First-principles data

- Ag5Au5Cu2 [C2/m]: r²SCAN worst-axis resistivity scaling figure of merit ρ_0 × λ 11.7 ×10⁻¹⁶ Ω m²
- Al2MgSrZn [Imm2]: r²SCAN elastic constant C11 106 GPa, elastic constant C12 16.4 GPa, elastic constant C13 34.1 GPa, elastic constant C22 98.8 GPa, elastic constant C23 31.0 GPa, elastic constant C33 90.4 GPa
- SrAlSn3 [C2/m]: r²SCAN magnitude of the Al quadrupole coupling constant 5.62 MHz, highest Al NQR frequency 1.68 MHz
- FeCo3 [P4/mmm]: r²SCAN E_f -0.11 eV/atom
- Ag4Zn5Zr [P4/mmm]: r²SCAN perceptual lightness L* 81, a* (CIELAB colour) 9, CIELAB b* (+ yellow, − blue) 9, CIELAB chroma 13
- InNbNiSe3 [P2_1/m]: r²SCAN ε′(633 nm) 15, imaginary part of the dielectric function at 633 nm 11
- NbF4 (niobium tetrafluoride) [I4/mmm]: HSE06 calculated band gap 2.47 eV
- IrO6Sr3 [P2_1/c]: r²SCAN elastic constant C11 168 GPa, elastic constant C12 107 GPa, elastic constant C13 71.3 GPa, elastic constant C22 181 GPa, elastic constant C23 64.5 GPa, elastic constant C33 203 GPa